Simulation summary

Within r2SCAN+rVV10, the reaction GeH4(g) + H* → GeH3* + H2(g) (exchange with a surface group; the molecule's Ge atom gives one of its own H atoms to the leaving group, and takes the surface's) at a surface Si atom on hydrogen-covered silicon (001)-2×1 surface with its in-plane lattice parameter changed by −1.5% (2.29 nm² simulation cell) is found to have a length of the new Ge-Si bond in the product of 2.37 Å and a length of the new Ge-H bond in the product of 1.53 Å.